## orthorhombic P2O3F4 [Cmcm]
GW (G0W0 from r²SCAN) results
theoretical VBM–CBM gap: 10.87 eV

## orthorhombic Ca4AsCl5 [Cmmm]
DFT-r2SCAN results
theoretical VBM–CBM gap: 2.17 eV